Q: What does r2SCAN + T-matrix and Boltzmann transport give for Mo on the Si site (Mo_Si) in 4H-SiC (4H phase, silicon k position, q = +2, 1×10²⁶ defects/m³, no scattering by free electrons or holes) (remark: this method missed its lab check on dopants that give free carriers; the defect's scattering is probably a little low)?
A: The lattice thermal conductivity at 300 K (perpendicular to c) is 174 W/(m K) and the lattice thermal conductivity at 300 K (along c) is 151 W/(m K).